First-principles data

[r²SCAN+SOC] AgCuZnGeTe4 (space group I-4), gold substituting for silver, substituted fraction x = 1/4 (remark: doubtful: it includes the strain energy of another functional's geometry): substitution energy = 0.20 eV